Simulation summary

Calculations on the recoil ejection of SiH from the surface of initially clean Si(100)-p(2×2) (asymmetric dimers) with 1.7 H/nm² added (kick along the outward normal to the group SiH as a whole, which has 3 Si-Si bonds to the surface and whose Si lies 1.38 Å below the highest atom, 1.18 nm² cell at 0 K, one trajectory after a recoil of 9.505 eV) with r2SCAN molecular dynamics yield a force pulling the SiH fragment back toward the surface at 6.91 fs of 3.52 eV/Å, a force pulling the SiH fragment back toward the surface at 14.36 fs of 4.57 eV/Å, a force pulling the SiH fragment back toward the surface at 23.42 fs of 3.98 eV/Å, a force pulling the SiH fragment back toward the surface at 32.84 fs of 1.81 eV/Å, a force pulling the SiH fragment back toward the surface at 44.25 fs of 1.31 eV/Å and a force pulling the SiH fragment back toward the surface at 58.58 fs of 1.22 eV/Å.